{"compound": "RuAl(110)/FE-Hf0.5Zr0.5O2(001) (Pca2_1)/RuAl(110) junction at zero bias (short circuit)", "system": "8 cation planes thick, ordered alloy, CsCl-type RuAl strained to fit the film, abrupt single-domain model, polarization counted from cubic fluorite, with 1/2 O removed for each outermost cation at its top interface, polarized away from the top interface", "method": "PBEsol with a finer k-mesh on r2SCAN+rVV10 geometries", "remark": "not checked against measurements; includes any change in the interface's reconstruction", "ΔE vs. stoichiometric interface (ref. O2, 0 K, no correction) [eV per O removed]": 3.63}
{"compound": "(001)-oriented polar orthorhombic Hf0.5Zr0.5O2 (space group Pca2_1) between short-circuited tantalum-terminated TaN(111) electrodes", "system": "8 cation planes thick, ordered alloy, rock-salt TaN strained to fit the film, abrupt single-domain model, polarization counted from cubic fluorite, with 1 O removed for each outermost cation at its top interface, polarized toward the top interface", "method": "PBEsol with a finer k-mesh on r2SCAN+rVV10 geometries", "remark": "not checked against measurements; an electrode reconstructed; an electrode reconstructed in the reference capacitor; includes any change in the interface's reconstruction", "ΔE vs. stoichiometric interface (ref. O2, 0 K, no correction) [eV per O removed]": 4.86}
{"compound": "short-circuited Ru(0001)/HfO2(111)/Ru(0001) capacitor with a polar Pca2_1 film", "system": "6 cation planes thick, hcp Ru strained to fit the film, abrupt single-domain model, polarization counted from cubic fluorite, with 1/2 O removed for each outermost cation at its top interface, polarized away from the top interface", "method": "PBEsol on r2SCAN+rVV10 geometries", "remark": "not checked against measurements; includes any change in the interface's reconstruction", "ΔE vs. stoichiometric interface (ref. O2, 0 K, no correction) [eV per O removed]": 3.72}